{"formula": "LaLuO3 (lanthanum lutetium oxide)", "sg": "P3m1", "case": "(11-20) surface plane, 7.5 Å film", "xc": "PBE", "surface energy [J/m2]": 0.9}
{"formula": "TiC (titanium carbide)", "sg": "P63/mmc", "case": "(10-10) surface plane, 12.4 Å film", "xc": "vdW-DF-cx", "remark": "doubtful: it includes the strain energy of another functional's geometry", "surface energy [J/m2]": 2.3, "experiment": "TiC (Fm-3m): mean surface energy 1.19 J/m² (face)"}
{"formula": "Au3CuSn4 (100) surface", "sg": "C2/m", "case": "5.4 Å film", "xc": "revPBE+D3(BJ)", "remark": "doubtful: it includes the strain energy of another functional's geometry", "surface energy [J/m2]": 1.4}
{"formula": "ZrGeO4 (zirconium germanate)", "sg": "Cmmm", "case": "(100) surface plane, 6.5 Å film", "xc": "PBEsol", "surface energy [J/m2]": 0.7}
{"formula": "TiTa2Si6", "sg": "C222", "case": "(001) surface, 6.6 Å film", "xc": "PBEsol", "surface energy [J/m2]": 2.6}
{"formula": "marcasite-type ruthenium diantimonide (100) surface", "sg": "Pnnm", "case": "12.0 Å film", "xc": "PBE", "surface energy [J/m2]": 1.6}
{"formula": "wurtzite InAs", "sg": "P63mc", "case": "(10-10) surface, 11.2 Å film", "xc": "PET-MAD-S 1.6 (machine-learned potential)", "surface energy [J/m2]": 0.5, "experiment": "InAs (F-43m): surface energy 0.43 J/m² (single crystal, (110) face, indentation)"}
{"formula": "SnSi2CGe2 (100) surface", "sg": "Imm2", "case": "7.5 Å film", "xc": "r²SCAN+rVV10", "remark": "doubtful: it includes the strain energy of another functional's geometry", "surface energy [J/m2]": 1.4}
{"formula": "IrTe2 (iridium ditelluride)", "sg": "C2/m", "case": "(100) surface plane, 10.1 Å film", "xc": "PBE", "surface energy [J/m2]": 0.5}
{"formula": "CoCuAl2 (110) surface", "sg": "P4/mmm", "case": "8.1 Å film", "xc": "PET-OMat-S (machine-learned potential)", "surface energy [J/m2]": 1.5}
{"formula": "MgNiO2 (11-20) surface", "sg": "R-3m", "case": "4.5 Å film", "xc": "PBE", "remark": "doubtful: it includes the strain energy of another functional's geometry", "surface energy [J/m2]": 1.9}
{"formula": "rutile hafnium oxide (001) surface", "sg": "P42/mnm", "case": "8.0 Å film", "xc": "RPBE", "remark": "doubtful: it includes the strain energy of another functional's geometry", "surface energy [J/m2]": 1.8}
{"formula": "HfNbO4 (100) surface", "sg": "Pmmn", "case": "5.4 Å film", "xc": "PBE", "surface energy [J/m2]": 1.2}
{"formula": "VSn2 (010) surface", "sg": "Fddd", "case": "7.1 Å film", "xc": "r2SCAN", "surface energy [J/m2]": 1.1}
{"formula": "Au (gold)", "sg": "I4/mmm", "case": "(001) surface plane, 8.6 Å film", "xc": "MACE-MPA-0 (machine-learned potential)", "surface energy [J/m2]": 1.1, "experiment": "Au (fcc, Fm-3m): mean surface energy 1.4 J/m² (solid surface tension)"}
{"formula": "InBi", "sg": "F-43m", "case": "(110) surface, 9.7 Å film", "xc": "r2SCAN", "remark": "doubtful: it includes the strain energy of another functional's geometry", "surface energy [J/m2]": 0.3}
{"formula": "rock salt zirconium nitride (001) surface", "case": "15.9 Å film", "xc": "r2SCAN", "remark": "doubtful: it includes the strain energy of another functional's geometry", "surface energy [J/m2]": 1.5}
{"formula": "hcp silver (11-20) surface", "case": "8.6 Å film", "xc": "SCC-DFTB (tight binding)", "surface energy [J/m2]": 1.2, "experiment": "Ag (Fm-3m): mean surface energy 1.14 J/m²"}
{"formula": "W (tungsten)", "sg": "Im-3m", "case": "(111) surface plane, 10.9 Å film", "xc": "LDA (VWN)", "remark": "doubtful: it includes the strain energy of another functional's geometry", "surface energy [J/m2]": 3.9, "experiment": "W (Im-3m): mean surface energy 2.8 J/m² (solid-vapor surface)"}
{"formula": "SrPd2Ge2 (100) surface", "sg": "I4/mmm", "case": "4.4 Å film", "xc": "r2SCAN", "surface energy [J/m2]": 1.0}
{"formula": "ordered W0.8Mo0.2 (100) surface", "sg": "C2/m", "case": "19.3 Å film", "xc": "PBEsol", "surface energy [J/m2]": 3.8}
{"formula": "CeS (cerium monosulfide)", "sg": "Fm-3m", "case": "(110) surface plane, 4.0 Å film", "xc": "SevenNet-0 (machine-learned potential)", "surface energy [J/m2]": 1.0}
{"formula": "CoFe", "sg": "Cmme", "case": "(010) surface, 4.0 Å film", "xc": "PBEsol", "surface energy [J/m2]": 2.6}
{"formula": "TaP (tantalum phosphide)", "sg": "I41md", "case": "(110) surface plane, 7.1 Å film", "xc": "PET-OMAD-S (machine-learned potential)", "surface energy [J/m2]": 2.6}
{"formula": "MgZn2O3 (11-20) surface", "sg": "P3m1", "case": "6.5 Å film", "xc": "MACE-MPA-0 (machine-learned potential)", "surface energy [J/m2]": 1.1}
{"formula": "ZrPtSi", "sg": "Pnma", "case": "(010) surface, 5.9 Å film", "xc": "SevenNet-l3i5 (machine-learned potential)", "surface energy [J/m2]": 1.8}
{"formula": "TaSi (0001) surface", "sg": "P63/mmc", "case": "19.7 Å film", "xc": "PBE", "remark": "doubtful: it includes the strain energy of another functional's geometry", "surface energy [J/m2]": 1.2}
{"formula": "CuPt-ordered GaAs0.5Sb0.5 (11-20) surface", "sg": "R3m", "case": "8.5 Å film", "xc": "revPBE", "remark": "doubtful: it includes the strain energy of another functional's geometry", "surface energy [J/m2]": 0.4}
{"formula": "TlPbI3 (thallium lead iodide)", "sg": "Cmcm", "case": "(110) surface plane, 8.7 Å film", "xc": "PBEsol", "surface energy [J/m2]": 0.2}
{"formula": "HfVSi4 (010) surface", "sg": "Amm2", "case": "8.9 Å film", "xc": "vdW-DF-C09", "remark": "doubtful: it includes the strain energy of another functional's geometry", "surface energy [J/m2]": 2.1}
{"formula": "K2PtCl6-type rubidium hexachlorotellurate (111) surface", "case": "6.1 Å film", "xc": "MACE-MPA-0 (machine-learned potential)", "surface energy [J/m2]": 0.1}
{"formula": "MnCo3 (110) surface", "sg": "Pmmm", "case": "4.0 Å film", "xc": "r2SCAN", "remark": "doubtful: it includes the strain energy of another functional's geometry", "surface energy [J/m2]": 1.9}